- Mg2NiLi intermetallic (Fm-3m): PBEsol+DMFT maximum PM-phase persistent d-shell moment 0.040 μ_B, largest unscreened (instantaneous) d-shell local moment 0.844 μ_B, quasi-particle mass in units of the bare band mass 1.108
- yttrium cobalt aluminum sulfide (Y3CoAlS7) (P6_3): PBEsol+DMFT maximum PM-phase persistent d-shell moment 0.852 μ_B, largest unscreened (instantaneous) d-shell local moment 1.493 μ_B, quasi-particle mass in units of the bare band mass 2.096
- VSn3S7Te (P3m1): PBEsol+DMFT maximum PM-phase persistent d-shell moment 1.410 μ_B, largest unscreened (instantaneous) d-shell local moment 2.087 μ_B, quasi-particle mass in units of the bare band mass 2.393
- palladium gold telluride (Pd2AuTe6) (P-31m), -2.4% equibiaxial strain in (0001): PBEsol+DMFT maximum PM-phase persistent d-shell moment 0.035 μ_B, largest unscreened (instantaneous) d-shell local moment 0.813 μ_B, quasi-particle mass in units of the bare band mass 1.014
- lead manganese zinc fluoride (PbMnZnF6) (P312), lattice fixed to that of BaMnZnF6: PBEsol+DMFT maximum PM-phase persistent d-shell moment 4.922 μ_B, largest unscreened (instantaneous) d-shell local moment 4.930 μ_B
- K3MoSe4 (I-43m), on the lattice of K3MoS4: PBEsol+DMFT maximum PM-phase persistent d-shell moment 0.799 μ_B, largest unscreened (instantaneous) d-shell local moment 1.888 μ_B, quasi-particle mass in units of the bare band mass 1.567
- VCo intermetallic (Pm-3m), +1.5% [111] uniaxial strain: PBEsol+DMFT maximum PM-phase persistent d-shell moment 0.762 μ_B, largest unscreened (instantaneous) d-shell local moment 1.964 μ_B, quasi-particle mass in units of the bare band mass 2.098
- Mn3Co intermetallic (P6_3/mmc), at a pressure of 2 GPa: PBEsol+DMFT maximum PM-phase persistent d-shell moment 0.321 μ_B, largest unscreened (instantaneous) d-shell local moment 2.042 μ_B, quasi-particle mass in units of the bare band mass 1.464
- lanthanum ruthenium carbide (LaRuC2) (P4_1): PBEsol+DMFT maximum PM-phase persistent d-shell moment 0.130 μ_B, largest unscreened (instantaneous) d-shell local moment 1.544 μ_B, quasi-particle mass in units of the bare band mass 1.134
- TiCu2Al intermetallic (Fm-3m): PBEsol+DMFT maximum PM-phase persistent d-shell moment 0.148 μ_B, largest unscreened (instantaneous) d-shell local moment 1.661 μ_B, quasi-particle mass in units of the bare band mass 1.151
- Ni3Fe intermetallic (Pmmn), -2% equibiaxial strain in (001): PBEsol+DMFT maximum PM-phase persistent d-shell moment 2.354 μ_B, largest unscreened (instantaneous) d-shell local moment 2.646 μ_B
- MgNi2Ga intermetallic (Fm-3m): PBEsol+DMFT maximum PM-phase persistent d-shell moment 0.076 μ_B, largest unscreened (instantaneous) d-shell local moment 0.926 μ_B, quasi-particle mass in units of the bare band mass 1.292
- VO2 (Pa-3), on the lattice of SnO2: PBEsol+DMFT maximum PM-phase persistent d-shell moment 1.042 μ_B, largest unscreened (instantaneous) d-shell local moment 1.566 μ_B, quasi-particle mass in units of the bare band mass 5.595
- ruthenium titanium oxide (RuTi2O6) (P312), ε_biax = +1.5% in the (0001) plane, all other strains zero: PBEsol+DMFT maximum PM-phase persistent d-shell moment 1.616 μ_B, largest unscreened (instantaneous) d-shell local moment 2.035 μ_B
- ZrRu8 (I4/mmm): PBEsol+DMFT maximum PM-phase persistent d-shell moment 0.141 μ_B, largest unscreened (instantaneous) d-shell local moment 1.589 μ_B, quasi-particle mass in units of the bare band mass 1.214
- Fe3Pd5 intermetallic (P4/mmm): PBEsol+DMFT maximum PM-phase persistent d-shell moment 2.833 μ_B, largest unscreened (instantaneous) d-shell local moment 2.976 μ_B
- rubidium ruthenium iodide (Rb2RuI6) (Fm-3m): PBEsol+DMFT maximum PM-phase persistent d-shell moment 1.824 μ_B, largest unscreened (instantaneous) d-shell local moment 2.190 μ_B
- epsilon-iron monosilicide: PBEsol+DMFT maximum PM-phase persistent d-shell moment 0.266 μ_B, largest unscreened (instantaneous) d-shell local moment 1.611 μ_B
- Ga4NbSe8 (C2/m): PBEsol+DMFT maximum PM-phase persistent d-shell moment 0.421 μ_B, largest unscreened (instantaneous) d-shell local moment 1.720 μ_B, quasi-particle mass in units of the bare band mass 1.276
- scandium manganese silver carbide (Sc2MnAgC) (P4/mmm): PBEsol+DMFT maximum PM-phase persistent d-shell moment 2.522 μ_B, largest unscreened (instantaneous) d-shell local moment 2.957 μ_B
- PtPdGe2Si2 (R-3m): PBEsol+DMFT maximum PM-phase persistent d-shell moment 0.011 μ_B, largest unscreened (instantaneous) d-shell local moment 0.797 μ_B, quasi-particle mass in units of the bare band mass 1.005
- RuPtAg2Al4 (P4mm): PBEsol+DMFT maximum PM-phase persistent d-shell moment 0.047 μ_B, largest unscreened (instantaneous) d-shell local moment 1.353 μ_B, quasi-particle mass in units of the bare band mass 1.025
- Ni9ZnGa2 (P4/mmm): PBEsol+DMFT maximum PM-phase persistent d-shell moment 0.231 μ_B, largest unscreened (instantaneous) d-shell local moment 1.011 μ_B, quasi-particle mass in units of the bare band mass 1.802
- Ru4IrCo intermetallic (P3m1): PBEsol+DMFT maximum PM-phase persistent d-shell moment 0.583 μ_B, largest unscreened (instantaneous) d-shell local moment 1.600 μ_B, quasi-particle mass in units of the bare band mass 1.495